According to r2SCAN, a (103)-oriented surface of tetragonal Sn2TlBr5 (#140) has a γ_surf of 0.1 J/m2. According to r2SCAN, a (213)-oriented surface of tetragonal Al3Ru (#139) has a γ_surf of 1.2 J/m2. According to r2SCAN+rVV10, a (010)-oriented surface of monoclinic NbTe3Br (#15) has a γ_surf of 0.1 J/m2. At the r2SCAN level, a (102)-oriented surface of tetragonal PtCo3Fe8 (#139) shows a γ_surf of 2.8 J/m2. According to r2SCAN, a (211)-oriented surface of tetragonal NbTa2B2 (#127) has a γ_surf of 3.3 J/m2. At the r2SCAN+rVV10 level, a (100)-oriented surface of monoclinic silver cyanate (AgOCN) (#11) shows a γ_surf of 0.2 J/m2. At the r2SCAN level, the (210) surface of Co2MnAl (Fm-3m) shows a γ_surf of 2.4 J/m2. At the r2SCAN+U level, the (210) surface of Ra2CaWO6 (Fm-3m) shows a γ_surf of 1.1 J/m2. At the r2SCAN+rVV10 level, the (221) surface of Sc2CoNi (Fm-3m) shows a γ_surf of 2.1 J/m2. At the r2SCAN level, the (11-20) surface of CuSCN (P63mc) shows a γ_surf of 0.1 J/m2. At the r2SCAN+rVV10 level, a (111)-oriented surface of triclinic ZrF4·3H2O (#2) shows a γ_surf of 0.4 J/m2. According to r2SCAN, a (210)-oriented surface of cubic CuFe3 (#225) has a γ_surf of 2.3 J/m2. At the r2SCAN level, a (001)-oriented surface of orthorhombic Rb2WO6Se (#62) shows a γ_surf of 0.2 J/m2. According to r2SCAN+D4, the (013) surface of TiSe5 (Fmm2) (remark: perhaps lowered by a distortion) has a γ_surf of 0.3 J/m2. At the r2SCAN level, the (001) surface of CuGaGeSiP4 (I-4) shows a γ_surf of 1.1 J/m2. At the r2SCAN level, a (331)-oriented surface of orthorhombic Al3Sr2 (#43) shows a γ_surf of 0.7 J/m2. At the r2SCAN level, a (001)-oriented surface of orthorhombic AlLiSi (#65) shows a γ_surf of 0.0 J/m2. At the r2SCAN level, a (010)-oriented surface of orthorhombic Be2ZnTe3 (#44) shows a γ_surf of 0.4 J/m2. According to r2SCAN+rVV10, a (01-12)-oriented surface of rhombohedral Ti2BiAgO6 (#146) (remark: may be polar) has a γ_surf of 1.4 J/m2. According to r2SCAN+rVV10, a (101)-oriented surface of monoclinic In4CaSrSb2As2 (#11) (remark: may be polar) has a γ_surf of 0.8 J/m2. According to r2SCAN+rVV10, a (10-12)-oriented surface of trigonal ordered Na0.5Li0.5Te3 (#156) has a γ_surf of 0.3 J/m2. At the r2SCAN level, a (101)-oriented surface of tetragonal BiBa4NSe (#107) (remark: may be polar) shows a γ_surf of 0.5 J/m2. At the r2SCAN level, the (001) surface of Li2Ti5Mo3O20 (Pnc2) shows a γ_surf of 0.7 J/m2. At the r2SCAN level, a (001)-oriented surface of chalcopyrite zinc germanium phosphide shows a γ_surf of 1.0 J/m2.